{"compound": "trigonal scandium aluminum silicide ScAl2Si2 (0001) surface", "space_group": "P-3m1, #164", "system": "12.3 Å film", "method": "rev-vdW-DF2", "calculated band gap [eV]": 0.00}
{"compound": "BaCu2Al", "system": "(11-20) film, about 13 Å thick (on the ordered crystal's own axes), with Sr for the outermost Ba", "method": "WC", "calculated band gap [eV]": 0.00}
{"compound": "monoclinic ordered PtS0.5Se0.75Te0.75", "space_group": "Cm, #8", "method": "HISS", "calculated band gap [eV]": 0.00}
{"compound": "tetragonal PtNi4Cu4 intermetallic", "space_group": "I4/mmm, #139", "system": "(100)-oriented surface, 7.6 Å film", "method": "HSE06", "calculated band gap [eV]": 0.00}
{"compound": "NbW3Mo8", "space_group": "Cmmm", "method": "HSE06", "calculated band gap [eV]": 0.00}
{"compound": "monoclinic lead tin telluride PbSnTe2", "space_group": "P2_1/m, #11", "method": "GW (G0W0 from r2SCAN)", "calculated band gap [eV]": 0.51}
{"compound": "monoclinic ZrTi4Ir intermetallic", "space_group": "C2/m, #12", "system": "(010)-oriented surface, 6.7 Å film", "method": "SG4", "calculated band gap [eV]": 0.00}
{"compound": "orthorhombic TaNb5Ru6 intermetallic", "space_group": "Immm, #71", "method": "r2SCAN+SOC", "calculated band gap [eV]": 0.00}
{"compound": "monoclinic scandium thallium sulfide ScTl5S4", "space_group": "C2/m, #12", "system": "two-dimensional structure, 2 layers", "method": "rVV10", "remark": "doubtful: the cells may differ in a second way, such as a distortion that only some of them made, so their differences needn't come from the stated change", "calculated band gap [eV]": 0.52}
{"compound": "Sc3Ir2Ni", "space_group": "P4/mmm", "system": "(101) surface, 12.0 Å film", "method": "vdW-DF-cx", "calculated band gap [eV]": 0.00}
{"compound": "hexagonal CrNi5 intermetallic", "space_group": "P-62m, #189", "method": "HISS", "calculated band gap [eV]": 0.00}
{"compound": "hexagonal YbAuIn intermetallic", "space_group": "P-62m, #189", "system": "(10-10)-oriented surface, 20.2 Å film", "method": "r2SCAN", "calculated band gap [eV]": 0.00}
{"compound": "monoclinic PdPtTe2Se2 (010) surface", "space_group": "P2_1/c, #14", "system": "9.8 Å film", "method": "LDA", "calculated band gap [eV]": 0.00}
{"compound": "barium silver germanide BaAg2Ge2", "system": "(100) thin film, about 9 Å thick, with Au for the outermost Ag", "method": "HSE06", "calculated band gap [eV]": 0.00}
{"compound": "cubic ZrNiBi intermetallic", "space_group": "F-43m, #216", "system": "(110)-oriented surface, 6.6 Å film", "method": "HSE06", "calculated band gap [eV]": 0.00}
{"compound": "orthorhombic barium magnesium sulfide BaMg2S3 (010) surface", "space_group": "Immm, #71", "system": "5.2 Å film", "method": "HSE06", "calculated band gap [eV]": 3.91}
{"compound": "Hg3ZnTe4", "space_group": "R3m", "system": "(11-20) surface, 9.1 Å film", "method": "N12", "calculated band gap [eV]": 0.92}
{"compound": "orthorhombic BiFe2SbO8", "space_group": "Immm, #71", "method": "HSE06", "remark": "not the ground state; doubtful", "calculated band gap [eV]": 1.58}
{"compound": "hexagonal mercury phosphide HgP2 (11-20) surface", "space_group": "P6_3/mmc, #194", "system": "8.2 Å film", "method": "r2SCAN", "calculated band gap [eV]": 0.00}
{"compound": "triclinic ordered Si2Se0.5S0.5", "space_group": "P-1, #2", "method": "r2SCANh", "calculated band gap [eV]": 0.66}
{"compound": "tetragonal YbGa2Al2 intermetallic", "space_group": "I4/mmm, #139", "system": "(100)-oriented surface, 8.3 Å film", "method": "rVV10", "remark": "4f levels left out", "calculated band gap [eV]": 0.00}
{"compound": "Nb2Mo2CN3", "space_group": "P2/m", "method": "HSE06", "calculated band gap [eV]": 0.00}
{"compound": "trigonal gold indium antimonide Au7In6Sb2", "space_group": "P-3m1, #164", "method": "HSE06", "calculated band gap [eV]": 0.00}
{"compound": "ScTi2PtN", "space_group": "I4/mcm", "system": "(100) surface, 5.7 Å film", "method": "PBEsol+DMFT", "calculated band gap [eV]": 0.00}